Simulation summary

formula  symmetry  method  result
Ba4Ag2N  No. 11  DFT (r2SCAN)  mean Bader basin volume (Ba) 38.0 Å³; mean Bader basin volume (Ag) 53.3 Å³; mean Bader basin volume (N) 22.7 Å³
Cu5P  Cmmm  DFT (r2SCAN)  mean Bader basin volume (Cu) 11.0 Å³; mean Bader basin volume (P) 15.1 Å³
Fe2Ti3W(PO4)6  No. 1  r2SCAN+U  mean Bader basin volume (Fe) 11.3 Å³; mean Bader basin volume (Ti) 7.2 Å³; mean Bader basin volume (W) 13.1 Å³; mean Bader basin volume (P) 2.8 Å³; mean Bader basin volume (O) 15.4 Å³
Y2FeRu3  No. 166  DFT (r2SCAN)  mean Bader basin volume (Y) 14.5 Å³; mean Bader basin volume (Fe) 14.4 Å³; mean Bader basin volume (Ru) 20.4 Å³
Cs8OI3Br3  R-3m  r2SCAN+rVV10  mean Bader basin volume (Cs) 40.4 Å³; mean Bader basin volume (O) 20.9 Å³; mean Bader basin volume (I) 61.5 Å³; mean Bader basin volume (Br) 48.1 Å³
YMgCu  No. 62  DFT (r2SCAN)  mean Bader basin volume (Y) 17.9 Å³; mean Bader basin volume (Mg) 11.2 Å³; mean Bader basin volume (Cu) 34.2 Å³
Ba3Zr2MoO9  No. 12  r2SCAN+U  mean Bader basin volume (Ba) 22.1 Å³; mean Bader basin volume (Zr) 9.9 Å³; mean Bader basin volume (Mo) 10.4 Å³; mean Bader basin volume (O) 13.4 Å³
Hf2Ni3Ag  P4mm  DFT (r2SCAN)  mean Bader basin volume (Hf) 13.3 Å³; mean Bader basin volume (Ni) 14.9 Å³; mean Bader basin volume (Ag) 18.9 Å³